First-principles data

* Ba2Nb5O9 (P4/mmm), Cd substituting for Nb (5-fold site), 1 in 10: r2SCAN+SOC electronic DOS in a window of about ±0.4 eV centered on the Fermi energy 0.177 states/eV per atom
* Fe2Pt3Ni4 (C2/m): DFT (PBEsol) electronic DOS in a window of about ±0.4 eV centered on the Fermi energy 1.046 states/eV per atom, spin polarisation near the Fermi level -39.34 %, Hill shear modulus 96.23 GPa, Young's modulus (Voigt–Reuss–Hill average) 253.9 GPa, ω_max(Γ) of the simulation cell 254.0 cm^-1, maximum local spin moment 2.878 μB
* Pb3S2Te (P-1, no. 2), neutral Pb-site vacancy (V_Pb) (next to 5 S and 1 Te), periodic cell with 24 atoms: HSE06 hybrid DFT calculated maximum gap around the Fermi energy 1.053 eV, calculated ε(lowest unoccupied) − ε(highest occupied) 0.000 eV
* Rh5SiGe2 (Pmc21, no. 26): SCAN electronic DOS in a window of about ±0.4 eV centered on the Fermi energy 0.487 states/eV per atom
* MoRh2 (Cmcm), neutral Rh-on-Mo antisite, 36-atom cell, Rh-rich: HSE06 hybrid DFT (remark: doubtful: it includes the strain energy of another functional's geometry) formation energy -0.54 eV
* (100)-oriented BeCd3S4 surface (I-42m, no. 121), 11.2 Å thick: HSEsol calculated band-gap energy 1.67 eV
* Nb2Mo3 (P4/mmm), (110) surface, 9.0 Å film: r2SCAN+SOC workfunction 4.43 eV
* Mg2LaSi2 (P4/mmm, no. 123), Zn-for-Si substitution (Zn_Si), site fraction 1/16: DFT (PBEsol) electronic DOS in a window of about ±0.4 eV centered on the Fermi energy 0.349 states/eV per atom
* CoSb2-type RhP2: LC-ωPBE E_onset (α = 10 μm⁻¹) 5.749 eV, spectral reflectance at 589 nm 26.00 %, n at 589 nm 3.081, optical extinction coefficient at a wavelength of 589 nm 0.000, n at 193 nm 4.555, optical extinction coefficient at a wavelength of 193 nm 1.097
* Ca2MgWN4 (Pmn21, no. 31): HISS conduction-band effective mass 1.25 m0
* ScTeSe (Cmcm), (010) surface, 21.7 Å film: SOGGA (remark: doubtful) electronic DOS in a window of about ±0.2 eV centered on the Fermi energy 0.611 states/eV per atom
* MgZn5O6 (P-4m2, no. 115), Ga-for-Zn substitution (Ga_Zn) (site 1 of 3), site fraction 1/20: DFT-LDA calculated maximum gap around the Fermi energy 0.971 eV, calculated ε(lowest unoccupied) − ε(highest occupied) 0.000 eV